* wurtzite AlN (space group P63mc), Be on Al's site next to S on N's site, charge 0, atom: Be with 3 N at 1.76 to 1.77 Å and 1 S at 2.12 Å, part of the defect: r2SCAN ΔSCF (remark: such values missed their lab check, which had only other elements; functionals differ on Be's initial-state shifts) initial-state component of the Be 1s XPS chemical shift, referenced to beryllium substituting for aluminum in the -1 charge state 0.45 eV, final-state component of the Be 1s CLS (vs. Be_Al with q = -1) -0.03 eV
* gallium nitride (GaN), complex of Be incorporated on the Ga sublattice and a missing N atom, charge +2, atom: Be with 3 N at 1.69 to 1.70 Å, part of the defect: r2SCAN ΔSCF (remark: such values missed their lab check, which had only other elements; functionals differ on Be's initial-state shifts) initial-state component of the Be 1s XPS chemical shift, referenced to beryllium substituting for gallium in the -1 charge state 1.02 eV, final-state component of the Be 1s CLS (vs. Be_Ga with q = -1) 0.26 eV